DFT results

LaVF5 (C2/c) | r2SCAN+U | nearest neighbours (V–F): 2.05 Å | nearest neighbours (La–F): 2.27 Å
Cs2Li2CdCl6 (C2/m) | r2SCAN+rVV10 | nearest neighbours (Li–Cl): 2.22 Å | nearest neighbours (Cd–Cl): 2.61 Å | nearest neighbours (Cs–Cl): 3.49 Å
RbTl2GaF6 (P21/c) | r²SCAN | nearest neighbours (Ga–F): 1.90 Å | nearest neighbours (Tl–F): 2.69 Å | nearest neighbours (Rb–F): 2.73 Å
RhAuIn2 (P4/mmm) | r²SCAN | nearest neighbours (Rh–In): 2.78 Å | nearest neighbours (Au–In): 2.96 Å
Ag3In (P63/mmc) | r²SCAN | nearest neighbours (Ag–Ag): 2.94 Å | nearest neighbours (Ag–In): 2.96 Å
Ba2RuPdGa6 (R-3m) | r²SCAN | nearest neighbours (Ru–Ga): 2.44 Å | nearest neighbours (Pd–Ga): 2.54 Å | nearest neighbours (Ba–Ga): 3.50 Å
Cs4Hg3Cl10 (I4/mmm) | r2SCAN+rVV10 | nearest neighbours (Hg–Cl): 2.59 Å | nearest neighbours (Cs–Cl): 3.43 Å
Cs2GaBSe4 (C2) | r2SCAN+rVV10 | nearest neighbours (B–Se): 2.10 Å | nearest neighbours (Ga–Se): 2.39 Å | nearest neighbours (Cs–Se): 3.59 Å
TlCeSn2Br8 (P2/m) | r2SCAN+U | nearest neighbours (Sn–Br): 2.89 Å | nearest neighbours (Ce–Br): 2.93 Å | nearest neighbours (Tl–Br): 3.23 Å
BaSrMg2F8 (I-4) | r²SCAN | nearest neighbours (Mg–F): 1.89 Å | nearest neighbours (Sr–F): 2.51 Å | nearest neighbours (Ba–F): 2.63 Å
Ca2Ir2Al (Immm) | r²SCAN | nearest neighbours (Ir–Al): 2.52 Å | nearest neighbours (Ca–Ir): 3.00 Å
BaSrB2O5 (P21/c) | r²SCAN | nearest neighbours (B–O): 1.35 Å | nearest neighbours (Sr–O): 2.46 Å | nearest neighbours (Ba–O): 2.68 Å
CaPd4InSn2 (R-3m) | r²SCAN | nearest neighbours (Pd–In): 2.66 Å | nearest neighbours (Pd–Sn): 2.77 Å | nearest neighbours (Ca–Pd): 2.99 Å
Sc3Pu(BO3)4 (C2) | r²SCAN | nearest neighbours (B–O): 1.37 Å | nearest neighbours (Sc–O): 2.06 Å | nearest neighbours (Pu–O): 2.39 Å
C22H32Cl2Cu2N6O10 (P-1) | r2SCAN+rVV10 | nearest neighbours (Cu–O): 1.90 Å
CaBiCoO5 (P21/c) | r2SCAN+U | nearest neighbours (Co–O): 1.83 Å | nearest neighbours (Bi–O): 2.06 Å | nearest neighbours (Ca–O): 2.23 Å